Computed values

| Crystal | Space group | Method | Remark | Result |
|---|---|---|---|---|
| P3 Sb1 Sr6 | P2₁/m | HSE | - | theoretical Eg^dir 1.30 eV; theoretical electronic band gap Eg with SOC included 1.27 eV; theoretical Eg^dir (with SOC) 1.27 eV |
| NaPrFeH6 | P3m1 | HSE | 4f levels left out | theoretical Eg^dir 2.97 eV |
| Na2ThUN4 | P2/m | HSE | - | theoretical Eg^dir 2.43 eV; theoretical electronic band gap Eg with SOC included 1.96 eV; theoretical Eg^dir (with SOC) 2.26 eV |
| C₂H₁₁N₉O₈ | Cc | HSE | - | theoretical Eg^dir 4.71 eV; theoretical electronic band gap Eg with SOC included 4.68 eV |